Computed values

Au$_{4}$SnY (space group P4/mmm), (101)-oriented surface, t$_{film}$ = 13.5 Å by HSE (remark: doubtful: it includes the strain energy of another functional's geometry) => surface energy 1.0 J/m²
AgSr$_{4}$ (space group I4/m), (001)-oriented surface, t$_{film}$ = 8.1 Å by r²SCAN+D3(BJ) => surface energy 0.6 J/m²
Hf2Ru (space group P4/mmm), (110) surface, 4.5 Å film by vdW-DF3-opt1 (remark: doubtful: it includes the strain energy of another functional's geometry) => surface energy 2.0 J/m²
I$_{4}$SeTl$_{2}$ (space group I4/mmm), (101)-oriented surface, t$_{film}$ = 17.6 Å by GGA-PBEsol => surface energy 0.1 J/m²
Au$_{3}$Yb (space group Pmmn), (001)-oriented surface, t$_{film}$ = 10.4 Å by MACE-MPA-0 (machine-learned potential) => surface energy 0.9 J/m²
S$_{6}$Y$_{5}$ (space group C2/m), (010)-oriented surface, t$_{film}$ = 11.5 Å by r²SCAN => surface energy 1.5 J/m²
S$_{5}$Sc$_{5}$Si (space group C2/m), (100)-oriented surface, t$_{film}$ = 5.5 Å by HSE (remark: doubtful: it includes the strain energy of another functional's geometry) => surface energy 1.6 J/m²
MgO$_{5}$Si$_{2}$ (space group Cmcm), (001)-oriented surface, t$_{film}$ = 14.4 Å by r²SCAN => surface energy 0.9 J/m²
alpha-AgO$_{3}$V, (001)-oriented surface, t$_{film}$ = 10.6 Å by r²SCAN+D3(BJ) (remark: doubtful: it includes the strain energy of another functional's geometry) => surface energy 0.6 J/m²
Al$_{2}$AsGaSb$_{2}$ (space group I$\bar{4}$m2), (100)-oriented surface, t$_{film}$ = 10.6 Å by PBEsol+D3(BJ) (remark: doubtful: it includes the strain energy of another functional's geometry) => surface energy 0.9 J/m²
perovskite O$_{3}$RuY, (100)-oriented surface, t$_{film}$ = 5.8 Å by r²SCAN => surface energy 1.7 J/m²
Ge$_{2}$Hf$_{2}$Ni (space group C2/m), (010)-oriented surface, t$_{film}$ = 5.9 Å by r²SCAN => surface energy 2.2 J/m²
Nb2Rh (space group I4/mcm), (100) surface, 9.3 Å film by r²SCAN+SOC => surface energy 2.5 J/m²
CoTeY$_{3}$ (space group P2$_{1}$/m), (010)-oriented surface, t$_{film}$ = 9.7 Å by HSE (remark: doubtful: it includes the strain energy of another functional's geometry) => surface energy 1.1 J/m²
Na4OI2 (space group I4/mmm), (100) surface, 11.6 Å film by HISS (remark: doubtful: it includes the strain energy of another functional's geometry) => surface energy 0.3 J/m²
GeSY (space group P4/nmm), (101)-oriented surface, t$_{film}$ = 6.9 Å by PET-OMat-S (machine-learned potential) => surface energy 0.7 J/m²
BaGa$_{2}$Ni (space group R$\bar{3}$m), (11$\bar{2}$0)-oriented surface, t$_{film}$ = 10.4 Å by WC (remark: doubtful: it includes the strain energy of another functional's geometry) => surface energy 0.9 J/m²
AlGa$_{2}$Mg$_{3}$ (space group Ibam), (010)-oriented surface, t$_{film}$ = 21.3 Å by r²SCAN+SOC (remark: doubtful: it includes the strain energy of another functional's geometry) => surface energy 0.7 J/m²
Hf$_{5}$Rh$_{4}$Ru (space group P4/mmm), (110)-oriented surface, t$_{film}$ = 9.3 Å by GGA-PBEsol => surface energy 1.8 J/m²
Sc5SiS4 (space group I4/m), (110) surface, 17.5 Å film by HSE (remark: doubtful: it includes the strain energy of another functional's geometry) => surface energy 0.8 J/m²
VCo5 (space group Cmmm), (010) surface, 10.5 Å film by MACE-MPA-0 (machine-learned potential) => surface energy 2.6 J/m²
Al$_{5}$Cu$_{2}$Ni$_{3}$ (space group Cmmm), (100)-oriented surface, t$_{film}$ = 6.1 Å by r²SCAN => surface energy 1.5 J/m²
Ag$_{2}$Cl$_{6}$MnPb (space group R$\bar{3}$), (10$\bar{1}$0)-oriented surface, t$_{film}$ = 7.7 Å by GGA-PBEsol => surface energy 0.1 J/m²
AlNaSe$_{2}$ (space group C2/c), (010)-oriented surface, t$_{film}$ = 8.8 Å by MS1 (remark: doubtful: it includes the strain energy of another functional's geometry) => surface energy 0.1 J/m²